Computed values

Task: estimate the r2SCAN+rVV10 result for KSbTe (P21/m).
Answer: heat of formation -0.7 eV atom⁻¹